Computed values

PBE+D3(BJ) predicts that the neutral lithium interstitial in ordered InSe₀.₇₅S₀.₂₅ [P3m1] (32-atom cell, μi = μi(pure element)) (remark: doubtful) has a formation enthalpy of -0.69 eV.
BLYP predicts that a neutral tungsten-on-barium antisite in Ba₂SrWO₆ [R-3] (30-atom cell, μi = μi(pure element)) (remark: doubtful: it includes the strain energy of another functional's geometry) has a formation enthalpy of 6.25 eV.
MACE-MPA-0 (machine-learned potential) predicts that a neutral Nb-on-Si antisite in NbSi2 [P3212] (27-atom cell, Nb-rich) has a formation enthalpy of 0.84 eV.
r²SCAN gives a neutral sulfur-site vacancy in Na₃AgS₂ [Ibam] (24-atom cell, μi = μi(pure element)) a formation enthalpy of 3.76 eV.